According to r²SCAN+D3(BJ), Pt2S3Te (P3m1) has an a-axis lattice constant of 3.669 Å, a length of lattice vector c of 10.30 Å, a ρ of 8.487 g cm⁻³ and a mean nearest-neighbour distance of 2.458 Å.